First-principles data

At the optB88-vdW//rev-vdW-DF2 level, CH2CHCH2 adsorbed on Ni/Si-terminated NiSi(111) (supercell area of 1.16 nm²) (remark: not checked against measurements; the surface itself rearranges; lies above a mixture of thinner and denser layers in rev-vdW-DF2) shows a ΔEf per adsorbate at 4.3 nm^-2 vs. CH4(g) and H2(g), mean of 2.17 eV.

According to r2SCAN+rVV10//rev-vdW-DF2, an adlayer of atomic N on Si-terminated hexagonal MoSi2(10-11) (1.07 nm² cell) (remark: not checked against measurements; the surface itself rearranges) has an adlayer formation energy per adsorbate at 14.1/nm², with gas-phase N2 as the reference state of -1.17 eV.

According to optB88-vdW//rev-vdW-DF2, a homoepitaxial Ir adatom layer on Ir(211) (supercell area of 1.09 nm²) (remark: not checked against measurements; lies above a mixture of thinner and denser layers in rev-vdW-DF2) has an average formation energy per adsorbate with respect to solid Ir, 3.7 adsorbates/nm² of 0.16 eV, an average formation energy per adsorbate with respect to solid Ir, 9.1 adsorbates/nm² of 0.09 eV, an average formation energy per adsorbate with respect to solid Ir, 12.8 adsorbates/nm² of 0.08 eV and an average formation energy per adsorbate with respect to solid Ir, 14.6 adsorbates/nm² of 0.06 eV.

At the RPBE//rev-vdW-DF2 level, a layer of atomic iodine adsorbed on silicon-terminated C49-TiSi2(021) (cell axes ordered a < c < b) (supercell area of 1.36 nm²) (remark: not checked against measurements) shows an adlayer formation energy per adsorbate at 6.6/nm², with gas-phase I2 as the reference state of -0.90 eV and an adlayer formation energy per adsorbate at 7.4/nm², with gas-phase I2 as the reference state of -0.80 eV.

According to rev-vdW-DF2, an adlayer of Cp on Al-terminated γ-TiAl(110) (1.83 nm² cell) (remark: not checked against measurements) has a ΔEf per adsorbate at 0.5 nm^-2 vs. CH4(g) and H2(g), mean of 5.29 eV, a ΔEf per adsorbate at 1.1 nm^-2 vs. CH4(g) and H2(g), mean of 5.28 eV, a ΔEf per adsorbate at 1.6 nm^-2 vs. CH4(g) and H2(g), mean of 5.28 eV, a ΔEf per adsorbate at 2.2 nm^-2 vs. CH4(g) and H2(g), mean of 5.27 eV, a ΔEf per adsorbate at 2.7 nm^-2 vs. CH4(g) and H2(g), mean of 5.43 eV and a ΔEf per adsorbate at 3.3 nm^-2 vs. CH4(g) and H2(g), mean of 5.51 eV.

According to RPBE//rev-vdW-DF2, an adlayer of atomic P on Si-terminated IrSi(011) (axes b < a < c) (1.57 nm² cell) (remark: not checked against measurements; the surface itself rearranges; lies above a mixture of thinner and denser layers in rev-vdW-DF2) has a ΔEf per adsorbate at 11.4 nm^-2 vs. PH3(g) and H2(g), mean of -0.40 eV.

At the RPBE//rev-vdW-DF2 level, a homoepitaxial W adatom layer on W(110) (supercell area of 1.14 nm²) (remark: not checked against measurements; at best metastable in rev-vdW-DF2; a forced packing, past saturation) shows an average formation energy per adsorbate with respect to solid W, 14.9 adsorbates/nm² of 0.30 eV.

According to rev-vdW-DF2, an amidinate adlayer of MeC(NMe)2 on CoSi(100) terminated by both Co and Si (1.17 nm² cell, Me-amd: N,N'-dimethylacetamidinate) (remark: not checked against measurements; a forced packing, past saturation) has a mean formation energy per adsorbate at 4.3 per nm², referenced to CH4(g), NH3(g) and H2(g) of 3.47 eV.

At the RPBE//rev-vdW-DF2 level, an adlayer of MoCp on Mo(110) (supercell area of 1.75 nm²) (remark: not checked against measurements; at best metastable in rev-vdW-DF2; a forced packing, past saturation) shows an E_f per adsorbate at 4.6 nm⁻² (average, referenced to Mo(s), CH4(g) and H2(g)) of 7.04 eV.

At the r2SCAN+rVV10//rev-vdW-DF2 level, an adlayer of N(CH3)2 on Al-terminated Al3Ti(110) (1.4 nm² cell) (remark: not checked against measurements) shows a mean formation energy per adsorbate at 5.7 per nm², referenced to CH4(g), NH3(g) and H2(g) of 1.57 eV and a mean formation energy per adsorbate at 6.4 per nm², referenced to CH4(g), NH3(g) and H2(g) of 1.83 eV.

According to r2SCAN+rVV10//rev-vdW-DF2, an adsorbate layer of CH3C on Mo5Si3(110) with Si termination (supercell area of 1.01 nm²) (remark: not checked against measurements) has a ΔEf per adsorbate at 1.0 nm^-2 vs. CH4(g) and H2(g), mean of 1.54 eV, a ΔEf per adsorbate at 3.0 nm^-2 vs. CH4(g) and H2(g), mean of 1.51 eV, a ΔEf per adsorbate at 4.0 nm^-2 vs. CH4(g) and H2(g), mean of 1.61 eV, a ΔEf per adsorbate at 6.0 nm^-2 vs. CH4(g) and H2(g), mean of 1.73 eV, a ΔEf per adsorbate at 7.0 nm^-2 vs. CH4(g) and H2(g), mean of 1.84 eV and a ΔEf per adsorbate at 8.0 nm^-2 vs. CH4(g) and H2(g), mean of 1.95 eV.

According to rev-vdW-DF2, the cobalt (0001) surface with adsorbed SiH3 (supercell area of 0.85 nm²) (remark: not checked against measurements) has a ΔEf per adsorbate at 1.2 nm^-2 vs. SiH4(g) and H2(g), mean of -1.68 eV and a ΔEf per adsorbate at 2.4 nm^-2 vs. SiH4(g) and H2(g), mean of -1.53 eV.

According to rev-vdW-DF2, the ruthenium (0001) surface with adsorbed SiH (supercell area of 1.02 nm²) (remark: lies above a mixture of thinner and denser layers in rev-vdW-DF2) has a ΔEf per adsorbate at 3.9 nm^-2 vs. SiH4(g) and H2(g), mean of -1.76 eV.

At the optB88-vdW//rev-vdW-DF2 level, N(CH3)2 adsorbed on Hf/N-terminated HfN(100) (supercell area of 1.03 nm²) (remark: not checked against measurements; the program warned about an electronic state) shows a mean formation energy per adsorbate at 1.0 per nm², referenced to CH4(g), NH3(g) and H2(g) of 0.42 eV, a mean formation energy per adsorbate at 1.9 per nm², referenced to CH4(g), NH3(g) and H2(g) of 0.36 eV, a mean formation energy per adsorbate at 2.9 per nm², referenced to CH4(g), NH3(g) and H2(g) of 0.31 eV, a mean formation energy per adsorbate at 3.9 per nm², referenced to CH4(g), NH3(g) and H2(g) of 0.30 eV, a mean formation energy per adsorbate at 4.9 per nm², referenced to CH4(g), NH3(g) and H2(g) of 0.33 eV and a mean formation energy per adsorbate at 5.8 per nm², referenced to CH4(g), NH3(g) and H2(g) of 0.68 eV.

According to rev-vdW-DF2, TiN(100) slab with N/Ti termination and an adsorbed layer of N atoms (supercell area of 1.07 nm²) (remark: not checked against measurements; the surface itself rearranges) has an adlayer formation energy per adsorbate at 3.7/nm², with gas-phase N2 as the reference state of 1.00 eV, an adlayer formation energy per adsorbate at 5.6/nm², with gas-phase N2 as the reference state of 1.06 eV, an adlayer formation energy per adsorbate at 7.5/nm², with gas-phase N2 as the reference state of 1.09 eV, an adlayer formation energy per adsorbate at 9.3/nm², with gas-phase N2 as the reference state of 1.10 eV and an adlayer formation energy per adsorbate at 11.2/nm², with gas-phase N2 as the reference state of 1.14 eV.

According to optB88-vdW//rev-vdW-DF2, Br/Rh(111) adlayer system with atomic Br (supercell area of 1.01 nm²) has an adlayer formation energy per adsorbate at 1.0/nm², with gas-phase Br2 as the reference state of -2.12 eV, an adlayer formation energy per adsorbate at 3.0/nm², with gas-phase Br2 as the reference state of -2.11 eV, an adlayer formation energy per adsorbate at 4.0/nm², with gas-phase Br2 as the reference state of -2.10 eV, an adlayer formation energy per adsorbate at 5.0/nm², with gas-phase Br2 as the reference state of -2.04 eV, an adlayer formation energy per adsorbate at 6.0/nm², with gas-phase Br2 as the reference state of -1.96 eV and an adlayer formation energy per adsorbate at 7.0/nm², with gas-phase Br2 as the reference state of -1.90 eV.